1. Sr₅Mg (P4/mmm): DFT-r2SCAN (remark: doubtful: two programs disagree under PBEsol) intraband plasma frequency ωp (E ∥ c) 2.814 eV, ρλ figure of merit for c-axis transport 19.75 10⁻¹⁶ Ω m²